r2SCAN+rVV10 predicts that acetylacetone (enol) adsorbed on θ-TaN(0001), with a full layer of NH in the places of the next N (undissociated, 1.12 molecules/nm²) (remark: an idealized termination) has a minimum non-bonding separation of adsorbate H from surface Ta of 3.43 Å.